Calculated properties

With r2SCAN, we obtain for Ag2BO2F [Cmcm] a mean electron effective mass of 0.77 m_e.
With r2SCAN shifted to the HSE06 gap, we obtain for BaPdO3 [P63cm] a refractive index at long wavelengths of 2.31, an electronic permittivity of 5.33, a refractive index at 589 nm of 2.42, a birefringence at long wavelengths of 0.310, a birefringence at 589 nm of 0.353 and a Abbe number of 15.
With r2SCAN+U shifted to the HSE06 gap, we obtain for CsMn(CO3)2 [P-1] a refractive index at long wavelengths of 1.76, an electronic permittivity of 3.09, a refractive index at 589 nm of 1.82, a birefringence at long wavelengths of 0.331, a birefringence at 589 nm of 0.405 and a Abbe number of 14.
Calculations on Au$_{3}$Cu$_{3}$Zn$_{2}$ [Immm, No. 71] with r2SCAN yield a mean Bader charge (Cu) of 0.26 e, a mean Bader charge (Au) of -0.54 e and a mean Bader charge (Zn) of 0.42 e.